Computed values

NbP (space group I4_1md), structure type NbAs, shear plane (001), shear direction [110], other σij = 0; r2SCAN; strain normal to the shear plane at 21% shear strain: 4.1 %; strain normal to the shear plane at 24.5% shear strain: 5.5 %; strain normal to the shear plane at 28% shear strain: 6.8 %
Ru (space group P6_3/mmc), (0001)[2-1-10] shear loading, all other σij = 0; r2SCAN (remark: past the first instability in r2SCAN); strain normal to the shear plane at 10.5% shear strain: 0.8 %; strain normal to the shear plane at 14% shear strain: 1.4 %; strain normal to the shear plane at 15.9% shear strain: 1.7 %; strain normal to the shear plane at 17.5% shear strain: 2.0 %; strain normal to the shear plane at 18.4% shear strain: 2.2 %; strain normal to the shear plane at 19.2% shear strain: 2.3 %
Al3Sc (space group Pm-3m), L1₂, sheared along [001] on (110), normal and other shear stresses relaxed; r2SCAN; strain normal to the shear plane at 21% shear strain: 2.3 %
BN (space group P6_3/mmc), layered hexagonal form, shear on (0001) in [2-1-10], remaining stress components zero; r²SCAN+rVV10; strain normal to the shear plane at 14% shear strain: 1.1 %